MoOF* → MoF* + O* on Mo(321) / RPBE//rev-vdW-DF2 / activation barrier from the adsorbed reactant 0.36 eV